Formula & Space group & System & Functional & Relative volume change [%] \\
\hline
CaTi$_{2}$Pb$_{2}$ & P4/nmm, No. 129 & at 8 GPa & GGA-PBEsol & -10.17 \\
AuInTe$_{2}$ & P$\bar{6}$m2, No. 187 & at 1 GPa & DFT-LDA & -2.457 \\